Computed values

| formula | symmetry | theory | result |
|---|---|---|---|
| YIr3Sn2 | R3m | r2SCAN | density 12.69 g/cm^3; E_coh 5.77 eV atom⁻¹; Fermi-level density of states 0.531 per eV per atom |
| Na2Zr3As3S2 | I4/mmm | r2SCAN+rVV10 | density 4.84 g/cm^3; energy relative to the most stable decomposition products 58 meV atom⁻¹; E_coh 4.89 eV atom⁻¹; Fermi-level density of states 0.37 per eV per atom |